compound	case	functional	remark	backward pull on the SiF3 unit 69.27 fs into the trajectory [eV/Å]	backward pull on the SiF3 unit 84.94 fs into the trajectory [eV/Å]	backward pull on the SiF3 unit 101.28 fs into the trajectory [eV/Å]	backward pull on the SiF3 unit 117.78 fs into the trajectory [eV/Å]
a-SiO2 with OH (reconstructed) + 5.5 HF nm⁻²	recoil ejection of SiF3 from the surface, one run with SiF3 recoiling as a unit at an initial 23.74 eV along the outward normal, bound to the surface by 2 Si–O bonds, its Si starting 1.77 Å below the uppermost atom, 1.45 nm² supercell at 0 K	r²SCAN molecular dynamics	a learned potential made the glass	1.76	0.27	-0.47	-0.08